Within revPBE, hexagonal cadmium sulfide (P63/mmc) (P = 3 GPa) (remark: doubtful: it includes the strain energy of another functional's geometry) is found to have an enthalpy referenced to the hexagonal wurtzite (WZ) structure of 114.1 meV atom⁻¹.
Within PBE+D3, MgTe (F-43m) (at 3 GPa) is found to have an enthalpy referenced to the hexagonal wurtzite (WZ) structure of 0.120 meV atom⁻¹.